{"formula": "tetragonal RuO2", "sg": "P42/mnm, No. 136", "xc": "r2SCAN+Gutzwiller", "mass enhancement in the Gutzwiller approximation": 1.09, "RMS local magnetic moment along one axis on the most magnetic site (Gutzwiller approximation) [μB]": 1.46}
{"formula": "monoclinic NbNi4IrCuTe2", "sg": "C2/m, No. 12", "xc": "r2SCAN+Gutzwiller", "mass enhancement in the Gutzwiller approximation": 1.03, "γ per f.u. (Gutzwiller) [mJ/(mol K²)]": 7.3, "RMS local magnetic moment along one axis on the most magnetic site (Gutzwiller approximation) [μB]": 1.62}